{"compound": "amorphous SiO2 with 4.1 OH per nm²", "system": "reaction O-H* + O-Y(MeCp)2* → (O)2Y(MeCp)* + MeCpH (later ligand exchange; following O-H* + Y(MeCp)3 → O-Y(MeCp)2* + MeCpH; the grafted Y is bonded to one O and one OH of the surface), 1.45 nm² cell", "method": "HSE06-D3(BJ)//r2SCAN+rVV10 with a ωB97M-V cluster correction", "remark": "r2SCAN+rVV10 missed its lab check on barriers; one patch of a glass that a learned potential made", "activation barrier (largest rise from a minimum to a saddle) [eV]": 0.95, "reverse barrier (from the adsorbed products) [eV]": 0.88}